Computed values

Compound  Symmetry  Case  Functional  Result
CoCl2(10-14) surface  -  top Co atom (originally bonded to 5 Cl) carrying 1 hfac (the surface has 1 Cl fewer), simulation cell with a 1.49 nm² cross-section parallel to the surface  r2SCAN+rVV10  q_Bader(Co) 1.31 e; sum of the Bader charges of the ligands -0.75 e; Δz of the Co atom (positive outward) 0.39 Å; shortest bond length between the Co atom and the surface 2.41 Å; number of remaining Co–surface bonds 4
2H-MoS2  -  Co_i defect  r2SCAN+rVV10  net atomic charge of Co from Bader analysis, defect charge state +1 0.71 e; net atomic charge of Co from Bader analysis, defect charge state 0 0.53 e; net atomic charge of Co from Bader analysis, defect charge state -1 0.42 e
monoclinic Ga2O3  -  Co_i defect  r²SCAN  net atomic charge of Co from Bader analysis, defect charge state +4 1.69 e; net atomic charge of Co from Bader analysis, defect charge state +3 1.64 e; net atomic charge of Co from Bader analysis, defect charge state +2 1.18 e; net atomic charge of Co from Bader analysis, defect charge state +1 0.73 e; net atomic charge of Co from Bader analysis, defect charge state 0 0.45 e
cubic SrTiO3  Pm-3m  interstitial Co  r²SCAN  net atomic charge of Co from Bader analysis, defect charge state +4 1.44 e; net atomic charge of Co from Bader analysis, defect charge state +3 1.29 e; net atomic charge of Co from Bader analysis, defect charge state +2 1.03 e; net atomic charge of Co from Bader analysis, defect charge state +1 0.72 e